Computed values

pristine (0001) facet of Co, ordered monolayer of the carboxylic acid C9H18O2 (R-COOH → RCOO* + ½ H2, R = octyl)
functional: optB88-vdW on rev-vdW-DF2 geometries
remark: this kind of calculation missed its lab check
energetically most favorable coverage on a per-molecule basis (out of 3.81, 4.76 and 5.44): 4.76 molecules/nm²

bare α-Al2O3(0001), ordered monolayer of the alcohol C18H38O (R-OH → RO* + H*, R = octadecyl, H* on a surface anion)
functional: r²SCAN+rVV10 on rev-vdW-DF2 geometries
remark: this kind of calculation missed its lab check
energetically most favorable coverage on a per-molecule basis (out of 2.56, 3.41 and 5.11): 3.41 molecules/nm²

pristine (0001) facet of Ru, ordered monolayer of the alcohol C18H38O (R-OH → RO* + ½ H2, R = octadecyl)
functional: optB88-vdW on rev-vdW-DF2 geometries
remark: this kind of calculation missed its lab check
energetically most favorable coverage on a per-molecule basis (out of 3.97, 4.54 and 5.29): 3.97 molecules/nm²

bare Cu(100), ordered monolayer of the carboxylic acid C19H38O2 (R-COOH → RCOO* + ½ H2, R = octadecyl)
functional: optB88-vdW on rev-vdW-DF2 geometries
remark: this kind of calculation missed its lab check
energetically most favorable coverage on a per-molecule basis (out of 3.94, 4.51 and 5.26): 5.26 molecules/nm²

adsorbate-free TiN(100), ordered monolayer of the phosphonic acid C12H27O3P (R-PO(OH)2 → RPO3* + H2, R = dodecyl)
functional: BEEF-vdW on rev-vdW-DF2 geometries
remark: this kind of calculation missed its lab check
energetically most favorable coverage on a per-molecule basis (out of 3.2, 3.74 and 4.48): 3.20 molecules/nm²

bare (-111) surface of the monoclinic polymorph of HfO2, ordered monolayer of the phosphonic acid C6H7O3P (R-PO(OH)2 → RPO3H* + H*, R = phenyl, H* on a surface anion)
functional: BEEF-vdW on rev-vdW-DF2 geometries
remark: this kind of calculation missed its lab check; at one density or more, a proton has passed between the heads, so the equation gives their average form; at one density or more, protons moved, so the layer isn't quite the equation's product
packing density with the lower energy per molecule (2.29 vs. 4.58): 2.29 molecules/nm²

adsorbate-free Cu2O(111), ordered monolayer of the thiol C12H23F3S (R-SH → RS* + H*, R = 12,12,12-trifluorododecyl, H* on a surface anion)
functional: rev-vdW-DF2
remark: this kind of calculation missed its lab check; a non-stoichiometric surface may be more stable; at one density or more, includes a rearrangement of the surface
packing density with the lower energy per molecule (2.15 vs. 3.23): 2.15 molecules/nm²

bare anatase TiO2(101) slab, ordered monolayer of the sulfonic acid C12H26O3S (R-SO3H → RSO3* + H*, R = dodecyl, H* on a surface anion)
functional: rev-vdW-DF2
remark: this kind of calculation missed its lab check
energetically most favorable coverage on a per-molecule basis (out of 2.58, 3.45 and 5.17): 2.58 molecules/nm²

pristine (110) facet of Mo, ordered monolayer of the phosphonic acid C2H7O3P (R-PO(OH)2 → RPO3H* + ½ H2, R = ethyl)
functional: rev-vdW-DF2
remark: this kind of calculation missed its lab check
energetically most favorable coverage on a per-molecule basis (out of 3.58, 4.09 and 4.77): 4.77 molecules/nm²

pristine (110) facet of W, ordered monolayer of the thiol C6H5F9S (R-SH → RS* + ½ H2, R = 1H,1H,2H,2H-perfluorohexyl)
functional: r²SCAN+rVV10 on rev-vdW-DF2 geometries
remark: this kind of calculation missed its lab check
energetically most favorable coverage on a per-molecule basis (out of 2.36, 2.83 and 3.54): 2.36 molecules/nm²

bare (001) surface of the monoclinic polymorph of WO3, ordered monolayer of the phosphonic acid C4H11O3P (R-PO(OH)2 → RPO3H* + H*, R = butyl, H* on a surface anion)
functional: rev-vdW-DF2
remark: this kind of calculation missed its lab check; at one density or more, protons moved, so the layer isn't quite the equation's product
packing density with the lower energy per molecule (1.84 vs. 3.69): 1.84 molecules/nm²

pristine (111) facet of Ag, ordered monolayer of the phosphonic acid C4H11O3P (R-PO(OH)2 → RPO3H* + ½ H2, R = butyl)
functional: BEEF-vdW on rev-vdW-DF2 geometries
remark: this kind of calculation missed its lab check
energetically most favorable coverage on a per-molecule basis (out of 3.47, 3.97 and 4.63): 3.97 molecules/nm²

hydroxylated α-quartz SiO2(0001) (9.7 geminal silanols/nm²), ordered monolayer of the silanetriol C6H8O3Si (O-H* + R-Si(OH)3 → O-Si(OH)2R* + H2O, R = phenyl)
functional: optB88-vdW on rev-vdW-DF2 geometries
remark: this kind of calculation missed its lab check; the silanes aren't cross-linked; at one density or more, includes a rearrangement of the surface
packing density with the lower energy per molecule (3.25 vs. 4.87): 4.87 molecules/nm²